{"formula": "Ba4Au5Ge3", "sg": "Cm", "xc": "r²SCAN", "a-axis lattice constant [Å]": 12.05, "b-axis lattice constant [Å]": 4.674, "c-axis length [Å]": 11.70}
{"formula": "orthorhombic CsAc2F7 (100)", "sg": "Cmmm, No. 65", "case": "7.8 Å thick layer", "xc": "HSE06", "surface energy σ [J/m²]": 0.32}